First-principles data

In4Ga2AsP2Sb3 (space group P1) | GGA-PBEsol | enthalpy of mixing ΔH_mix from the C2 end members In4Ga2P3Sb3 and In4Ga2As3Sb3: -0.577 meV/atom